Computed values

DFT-PBEsol run on NaCdAs(001) surface (Pnma, no. 62), d_slab = 12.0 Å finished: surface energy = 0.51 J/m²
DFT-PBEsol run on Ni5Si2(110) surface (Cccm, no. 66), d_slab = 10.0 Å finished: surface energy = 2.06 J/m²
DFT (LDA) run on HfFe4Ge6(001) surface (I-42m, no. 121), d_slab = 4.3 Å (remark: doubtful: it includes the strain energy of another functional's geometry) finished: surface energy = 2.17 J/m²
DFT-r2SCAN run on RuCuAl3(110) surface (I4mm, no. 107), d_slab = 4.4 Å finished: surface energy = 1.46 J/m²
r²SCAN+SOC run on V7Rh(100) surface (I4/mmm, no. 139), d_slab = 8.4 Å (remark: doubtful: it includes the strain energy of another functional's geometry) finished: surface energy = 2.81 J/m²
vdW-DF3-opt1 run on Au2SnBi(100) surface (Pmmn, no. 59), d_slab = 11.0 Å (remark: doubtful: it includes the strain energy of another functional's geometry) finished: surface energy = 0.76 J/m²
HSEsol run on Ta11Nb(010) surface (Cmmm, no. 65), d_slab = 20.9 Å (remark: doubtful: it includes the strain energy of another functional's geometry) finished: surface energy = 2.77 J/m²
DFT-PBEsol run on Zr6IrCu5(010) surface (Cmmm, no. 65), d_slab = 6.8 Å (remark: doubtful: the cells may differ in a second way, such as a distortion that only some of them made, so their differences needn't come from the stated change) finished: surface energy = 1.87 J/m²
DFT-PBEsol run on Ti2Al5(100) surface (C2/m, no. 12), d_slab = 11.3 Å finished: surface energy = 2.00 J/m²
DFT-PBEsol run on Rh8Cu(110) surface (I4/mmm, no. 139), d_slab = 11.3 Å finished: surface energy = 2.75 J/m²
DFT-PBEsol run on W2Rh3Zn(110) surface (P4/mmm, no. 123), d_slab = 7.8 Å finished: surface energy = 2.99 J/m²
TM run on ZrTa2Nb3(110) surface (P4/mmm, no. 123), d_slab = 9.3 Å (remark: doubtful: it includes the strain energy of another functional's geometry) finished: surface energy = 2.39 J/m²